Simulation summary

crystal; case; theory; remark; result
SiH3N(CH3)2* → N(CH3)2* + SiH3* on silicon-terminated tetragonal MoSi2(112) with 5.6 preadsorbed I/nm²; simulation cell of 1.24 nm² in the surface plane; harmonic transition-state theory on rev-vdW-DF2; "this method missed its lab check on clean surfaces' barriers; the surface itself rearranges; the layer rearranges into a higher form than its reference, and a lower one may exist; the search may have missed a lower arrangement of the layer; may be too fast, as any rise to the separated fragments isn't counted"; "log10(k1/s⁻¹), forward step, T = 200 °C -0.4; log10(k1/s⁻¹), forward step, T = 300 °C 1.9; log10(k1/s⁻¹), forward step, T = 400 °C 3.5; log10(sr) at 300 °C, with sr the reactive sticking coefficient without blocking by the layer -14.4"
the reaction CH2OH* → CH2* + OH* on Si-terminated HfSi(210) (axes b < c < a); -; harmonic transition-state theory on optB88-vdW//rev-vdW-DF2; the same calculation in rev-vdW-DF2 missed its lab check on barriers; "log10(k1/s⁻¹), forward step, T = 200 °C 10.7; log10(k1/s⁻¹), forward step, T = 300 °C 11.2; log10(k1/s⁻¹), forward step, T = 400 °C 11.5; log10 kb (s⁻¹ per site, unit coverages) at 300 °C -5.9"
surface step CH3N(CH)CH2CH(CH3)O* + O* → CH3N(C)CH2CH(CH3)O* + OH* on the (111) face of nickel; -; harmonic transition-state theory on RPBE//rev-vdW-DF2; only an estimate, as no saddle converged; "log10 of the forward rate constant in s⁻¹ at 200 °C, per site at unit coverages 6.4; log10 of the forward rate constant in s⁻¹ at 300 °C, per site at unit coverages 7.7; log10 of the forward rate constant in s⁻¹ at 400 °C, per site at unit coverages 8.6; log10 kb (s⁻¹ per site, unit coverages) at 300 °C 3.0"
CH3CH(CH3)OH* → CH3CH(CH3)O* + H* on Mo(110) already carrying 2.7 × 10¹⁴ CH2CHCH2/cm²; simulation cell of 1.12 nm² in the surface plane; harmonic transition-state theory on rev-vdW-DF2; "this method missed its lab check on clean surfaces' barriers; the barrier may be too high, as the path starts above the reactants' lowest state; may be too fast, as any rise to the separated fragments isn't counted"; "log10(k1/s⁻¹), forward step, T = 200 °C 9.4; log10(k1/s⁻¹), forward step, T = 300 °C 10.0; log10(k1/s⁻¹), forward step, T = 400 °C 10.5"
surface step MeCp* → cyclo[C(CH2)CHCHCHCH]* + H* on Ir(100); -; harmonic transition-state theory on r²SCAN+rVV10//rev-vdW-DF2; the same calculation in rev-vdW-DF2 missed its lab check on barriers; "log10(k1/s⁻¹), forward step, T = 200 °C 8.0; log10(k1/s⁻¹), forward step, T = 300 °C 8.8; log10(k1/s⁻¹), forward step, T = 400 °C 9.3; log10 kb (s⁻¹ per site, unit coverages) at 300 °C 3.4"
the reaction HfNF2* → HfNF* + F* on Hf/N-terminated HfN(100); -; harmonic transition-state theory on optB88-vdW//rev-vdW-DF2; the same calculation in rev-vdW-DF2 missed its lab check on barriers; "log10(k1/s⁻¹), forward step, T = 200 °C 1.3; log10(k1/s⁻¹), forward step, T = 300 °C 3.4; log10(k1/s⁻¹), forward step, T = 400 °C 4.8; log10 kb (s⁻¹ per site, unit coverages) at 300 °C 5.1"
the reaction Al(CH3)3Cl* + Rh(PF3)2* → Rh(CH3)(PF3)2* + Al(CH3)2Cl* on Rh(100); -; harmonic transition-state theory on optB88-vdW//rev-vdW-DF2; "the same calculation in rev-vdW-DF2 missed its lab check on barriers; a ligand is bound by another atom than usual; only an estimate, as no saddle converged"; "log10 of the forward rate constant in s⁻¹ at 200 °C, per site at unit coverages 7.1; log10 of the forward rate constant in s⁻¹ at 300 °C, per site at unit coverages 8.1; log10 of the forward rate constant in s⁻¹ at 400 °C, per site at unit coverages 8.9"
N2H4* → 2 NH2* on acac-precovered Ru(10-15) (1.8 acac/nm²); 1.69 nm² cell, acac: acetylacetonate; harmonic transition-state theory on r²SCAN+rVV10//rev-vdW-DF2; the same calculation in rev-vdW-DF2 missed its lab check on clean surfaces' barriers; "log10(k1/s⁻¹), forward step, T = 200 °C 8.5; log10(k1/s⁻¹), forward step, T = 300 °C 9.4; log10(k1/s⁻¹), forward step, T = 400 °C 10.0; log10 kb (s⁻¹ per site, unit coverages) at 300 °C -11.9"
reaction Cu(iPr-amd)* → Cu* + iPr-amd* on Al-terminated θ-CuAl2(001) precovered with 0.5 iPr-amd per nm²; 1.83 nm² cell, iPr-amd: N,N'-diisopropylacetamidinate; harmonic transition-state theory on rev-vdW-DF2; "this method missed its lab check on clean surfaces' barriers; the surface itself rearranges; the barrier may be far too high, as the top wasn't joined to the reactant; no saddle, as the path falls straight to the products; may be too fast, as any rise to the separated fragments isn't counted"; "log10(k1/s⁻¹), forward step, T = 200 °C 7.7; log10(k1/s⁻¹), forward step, T = 300 °C 8.4; log10(k1/s⁻¹), forward step, T = 400 °C 9.0; log10(sr) at 300 °C, with sr the reactive sticking coefficient without blocking by the layer 0.0"
the reaction Al(N(CH3)2)3* → Al(N(CH3)2)2* + N(CH3)2* on Al/Sc-terminated Al3Sc(111) precovered with 2.0 Me-amd per nm²; 2.03 nm² cell, Me-amd: N,N'-dimethylacetamidinate; harmonic transition-state theory on optB88-vdW//rev-vdW-DF2; "the same calculation in rev-vdW-DF2 missed its lab check on clean surfaces' barriers; may be too fast, as any rise to the separated fragments isn't counted"; "log10(k1/s⁻¹), forward step, T = 200 °C 5.3; log10(k1/s⁻¹), forward step, T = 300 °C 6.7; log10(k1/s⁻¹), forward step, T = 400 °C 7.6; log10(sr) at 300 °C, with sr the reactive sticking coefficient without blocking by the layer 0.0"
reaction Al(CH3)* + H* → Al* + CH4* on Al/Cu-terminated η2-CuAl(001) (axes b < c < a); -; harmonic transition-state theory on RPBE//rev-vdW-DF2; a lower minimum lies just before the saddle; "log10 of the forward rate constant in s⁻¹ at 200 °C, per site at unit coverages -2.5; log10 of the forward rate constant in s⁻¹ at 300 °C, per site at unit coverages 0.1; log10 of the forward rate constant in s⁻¹ at 400 °C, per site at unit coverages 2.0"
elementary step CH3CHC* + * → CH2CHC* + H* on Pt(111); -; harmonic transition-state theory on rev-vdW-DF2; this method missed its lab check on barriers; "log10(k1/s⁻¹), forward step, T = 200 °C 4.3; log10(k1/s⁻¹), forward step, T = 300 °C 5.8; log10(k1/s⁻¹), forward step, T = 400 °C 6.9; log10 kb (s⁻¹ per site, unit coverages) at 300 °C 6.5"
decomposition of SiH2I2* to SiHI2* + H* over silicon-terminated Mo3Si(110) with preadsorbed oxygen (17.0 atoms/nm²); simulation cell of 1.35 nm² in the surface plane; harmonic transition-state theory on rev-vdW-DF2; "this method missed its lab check on clean surfaces' barriers; the surface itself rearranges; the layer rearranges into a lower form than its reference; it may split as it lands; the layer has a lower arrangement that the search missed; the barrier may be too high, as the path starts above the reactants' lowest state; the saddle has no imaginary mode on a rigid slab; counts from the reactant's rearranged layer; the top may be too high, as its layer is in a higher form than the reactant's; the search may have missed a lower arrangement of the layer; may include a further rebuilding of the surface; the saddle is mainly another motion than the bond's breaking"; "log10(k1/s⁻¹), forward step, T = 200 °C -1.9; log10(k1/s⁻¹), forward step, T = 300 °C 0.6; log10(k1/s⁻¹), forward step, T = 400 °C 2.3"
Si2H6* + Cl* → SiH3SiH2* + HCl* on Si-terminated CoSi2(111) with a Cl precoverage of 9.0 per nm²; simulation cell of 1.12 nm² in the surface plane; harmonic transition-state theory on rev-vdW-DF2; "this method missed its lab check on clean surfaces' barriers; the surface itself rearranges; the layer rearranges into a higher form than its reference, and a lower one may exist; the barrier may be too high, as the path starts above the reactants' lowest state; may include a further rebuilding of the surface"; "log10 of the forward rate constant in s⁻¹ at 200 °C, per site at unit coverages -12.6; log10 of the forward rate constant in s⁻¹ at 300 °C, per site at unit coverages -8.4; log10 of the forward rate constant in s⁻¹ at 400 °C, per site at unit coverages -5.5"
reaction AlH(CH3)2* → AlH(CH3)* + CH3* on Al-terminated RuAl(100) precovered with 1.9 dmbd per nm²; 1.61 nm² cell, dmbd: 2,3-dimethylbutadiene; harmonic transition-state theory on RPBE//rev-vdW-DF2; -; "log10(k1/s⁻¹), forward step, T = 200 °C 3.9; log10(k1/s⁻¹), forward step, T = 300 °C 5.5; log10(k1/s⁻¹), forward step, T = 400 °C 6.6; log10(sr) at 300 °C, with sr the reactive sticking coefficient without blocking by the layer -8.0"
splitting of CH3N(CH3)CH2CHN(CH3)CH3* into CH3N(CH3)CH2CH* and N(CH3)2* on the NiAl(100) surface with aluminum as the outermost layer; -; harmonic transition-state theory on r²SCAN+rVV10//rev-vdW-DF2; the same calculation in rev-vdW-DF2 missed its lab check on barriers; "log10(k1/s⁻¹), forward step, T = 200 °C 5.5; log10(k1/s⁻¹), forward step, T = 300 °C 7.0; log10(k1/s⁻¹), forward step, T = 400 °C 8.0; log10 kb (s⁻¹ per site, unit coverages) at 300 °C -7.6"
the reaction CoCp(CO)2* → Co(cyclo[CCHCHCHCH])(CO)2* + H* on Co/Si-terminated CoSi(100) precovered with 2.6 N(CH3)2 per nm²; 1.56 nm² cell; harmonic transition-state theory on rev-vdW-DF2; "this method missed its lab check on clean surfaces' barriers; an adsorbed state may be short-lived; may be too fast, as any rise to the separated fragments isn't counted"; "log10(k1/s⁻¹), forward step, T = 200 °C 11.6; log10(k1/s⁻¹), forward step, T = 300 °C 11.8; log10(k1/s⁻¹), forward step, T = 400 °C 11.9"
step H2O* + I* -> HI* + OH* over Al-terminated D0₂₃ ZrAl3(110); -; harmonic transition-state theory on optB88-vdW//rev-vdW-DF2; the same calculation in rev-vdW-DF2 missed its lab check on barriers; "log10 of the forward rate constant in s⁻¹ at 200 °C, per site at unit coverages 5.8; log10 of the forward rate constant in s⁻¹ at 300 °C, per site at unit coverages 6.8; log10 of the forward rate constant in s⁻¹ at 400 °C, per site at unit coverages 7.6; log10 kb (s⁻¹ per site, unit coverages) at 300 °C 10.0"
reaction NiCp(NO)* + H* → Ni(NO)* + CpH* on Si-terminated NiSi2(111) precovered with 7.8 H per nm²; simulation cell of 1.15 nm² in the surface plane; harmonic transition-state theory on rev-vdW-DF2; "this method missed its lab check on clean surfaces' barriers; the layer rearranges into a higher form than its reference, and a lower one may exist; the surface itself rearranges; DFT didn't follow the whole path; may be too fast, as any rise to the separated fragments isn't counted"; "log10 of the forward rate constant in s⁻¹ at 200 °C, per site at unit coverages 4.3; log10 of the forward rate constant in s⁻¹ at 300 °C, per site at unit coverages 5.8; log10 of the forward rate constant in s⁻¹ at 400 °C, per site at unit coverages 6.8"
the reaction NiCl2* + H* → NiCl* + HCl* on Ni-terminated δ-Ni2Si(100) (axes b < a < c) precovered with 11.5 H per nm²; 1.05 nm² cell; harmonic transition-state theory on r²SCAN+rVV10//rev-vdW-DF2; "the same calculation in rev-vdW-DF2 missed its lab check on clean surfaces' barriers; the layer rearranges into a higher form than its reference, and a lower one may exist; the path's real top is probably higher; only an estimate, as no saddle converged"; "log10 of the forward rate constant in s⁻¹ at 200 °C, per site at unit coverages 6.5; log10 of the forward rate constant in s⁻¹ at 300 °C, per site at unit coverages 7.7; log10 of the forward rate constant in s⁻¹ at 400 °C, per site at unit coverages 8.5"
SiFCH3(ads) → SiCH3(ads) + F(ads) on clean Si-terminated ZrSi2(021), axes c < a < b; -; harmonic transition-state theory on RPBE//rev-vdW-DF2; the barrier may be too low, as DFT didn't follow the whole path; "log10(k1/s⁻¹), forward step, T = 200 °C 6.3; log10(k1/s⁻¹), forward step, T = 300 °C 7.4; log10(k1/s⁻¹), forward step, T = 400 °C 8.2; log10 kb (s⁻¹ per site, unit coverages) at 300 °C 5.4"
reaction TiCpCl3* → Ti(cyclo[CCHCHCHCH])Cl3* + H* on Al-terminated γ-TiAl(110) precovered with 7.3 CH3 per nm²; simulation cell of 1.37 nm² in the surface plane; harmonic transition-state theory on RPBE//rev-vdW-DF2; "the surface itself rearranges; may include the slab's own magnetism; the layer rearranges into a lower form than its reference; the barrier may be too high, as the path starts above the reactants' lowest state; counts from the reactant's rearranged layer; the top may be too high, as its layer is in a higher form than the reactant's; a lower path, on which other bonds change too, may exist; may be too fast, as any rise to the separated fragments isn't counted; the reactant is unbound in this method, so this means little"; "log10(k1/s⁻¹), forward step, T = 200 °C -22.1; log10(k1/s⁻¹), forward step, T = 300 °C -16.2; log10(k1/s⁻¹), forward step, T = 400 °C -12.0"
splitting of chemisorbed CH2CH into adsorbed C2H2 and a hydrogen adatom on Al-terminated Ni2Al3(10-11); -; harmonic transition-state theory on RPBE//rev-vdW-DF2; -; "log10(k1/s⁻¹), forward step, T = 200 °C 7.1; log10(k1/s⁻¹), forward step, T = 300 °C 8.1; log10(k1/s⁻¹), forward step, T = 400 °C 8.9; log10 kb (s⁻¹ per site, unit coverages) at 300 °C 4.4"
the reaction Rh(CH2CHCH2)(CO)2* → Rh(CH2CHCH2)(CO)* + CO* on Al/Rh-terminated RhAl(110) precovered with 15.8 Rh per nm²; 1.01 nm² cell; harmonic transition-state theory on optB88-vdW//rev-vdW-DF2; "the same calculation in rev-vdW-DF2 missed its lab check on clean surfaces' barriers; it may split as it lands; may be too fast, as any rise to the separated fragments isn't counted"; "log10(k1/s⁻¹), forward step, T = 200 °C 12.1; log10(k1/s⁻¹), forward step, T = 300 °C 12.4; log10(k1/s⁻¹), forward step, T = 400 °C 12.5"